Formula, Symmetry, Functional, c_V(298 K) [J g⁻¹ K⁻¹]
CrZnO4, "Cmcm, No. 63", DFT (r2SCAN), 0.601
VCu3Se2S2, "Cmm2, No. 35", DFT (r2SCAN), 0.390
ThCaK2Se4, "P2/m, No. 10", r2SCAN+rVV10, 0.289
Mn5Sr5O13, "P4/m, No. 83", r2SCAN+U, 0.504
CsCeCuS3, Cmcm, r2SCAN+rVV10, 0.324
VCa2O4Cl, "Pbcm, No. 57", DFT (r2SCAN), 0.683
AuCs5Br4, "I4/mmm, No. 139", r2SCAN+rVV10, 0.210
MnRb2Se2, "Ibam, No. 72", r2SCAN+rVV10, 0.315